Computed values

Within r2SCAN+rVV10 with HSE06 band edges, the SrTiO3(110)/Sr2Nb2O7(010) heterointerface is found to have a ΔEv (SrTiO3 relative to Sr2Nb2O7) of 0.811 eV and a ΔEc (SrTiO3 relative to Sr2Nb2O7) of 0.0944 eV.
Within r2SCAN+rVV10 with HSE06 band edges, the Cu3NbSe4(110)/ThO2(110) heterointerface is found to have a ΔEv (Cu3NbSe4 relative to ThO2) of 1.76 eV and a ΔEc (Cu3NbSe4 relative to ThO2) of -2.12 eV.
Within r2SCAN+rVV10 with HSE06 band edges, Fm-3m SrTe(100) on P42/mnm MgTa2O6(100) is found to have a ΔEv (SrTe relative to MgTa2O6) of 3.31 eV and a ΔEc (SrTe relative to MgTa2O6) of 1.06 eV.
Within r2SCAN+rVV10 with HSE06 band edges, the YN(100)/GaAs(100) heterointerface is found to have a ΔEv (YN relative to GaAs) of -1.37 eV and a ΔEc (YN relative to GaAs) of -1.61 eV.
the Ta3N5(001)/CsAgO(101) heterointerface was studied in r2SCAN+rVV10 with HSE06 band edges, where its ΔEv (Ta3N5 relative to CsAgO) equals 0.444 eV and its ΔEc (Ta3N5 relative to CsAgO) equals -0.0547 eV.
the CaO(100)/SnO2(100) heterointerface was studied in r2SCAN+rVV10 with HSE06 band edges, where its ΔEv (CaO relative to SnO2) equals 2.58 eV and its ΔEc (CaO relative to SnO2) equals 5.04 eV.
Within r2SCAN+rVV10 with HSE06 band edges, P63/mmc MnTe(10-10) on I41/amd ZrSiO4(100) is found to have a ΔEv (MnTe relative to ZrSiO4) of 4.37 eV and a ΔEc (MnTe relative to ZrSiO4) of -1.05 eV.
R-3m Ge4As2Te7(0001) on Fd-3m Ge(111) was studied in r2SCAN+rVV10 with HSE06 band edges, where its ΔEv (Ge4As2Te7 relative to Ge) equals 0.0149 eV.